First-principles data

Calculations on C12H10Cl2NNaO5 in P-1 with r2SCAN+rVV10 yield a G of 7.4 GPa, a Young's modulus of 19.7 GPa, a Poisson ratio of 0.33, a mass density of 1.77 g cm⁻³, a K of 15.5 GPa and a universal elastic anisotropy index of 6.0.

With r2SCAN+U, we obtain for Ni2CuAsO6 in R3, No. 146 a G of 90.4 GPa, a Young's modulus of 235 GPa, a Poisson ratio of 0.30, a mass density of 6.11 g cm⁻³, a K of 196 GPa and a universal elastic anisotropy index of 0.13.

Calculations on Rh2TaTi in P4/mmm, No. 123 with r2SCAN yield a G of 88.3 GPa, a Young's modulus of 235 GPa, a Poisson ratio of 0.33, a mass density of 11.9 g cm⁻³, a K of 234 GPa and a universal elastic anisotropy index of 0.46.

With r2SCAN, we obtain for Al3CuSc2YGe2 in Amm2, No. 38 a G of 62.9 GPa, a Young's modulus of 155 GPa, a Poisson ratio of 0.23, a mass density of 4.81 g cm⁻³, a K of 96.4 GPa and a universal elastic anisotropy index of 0.33.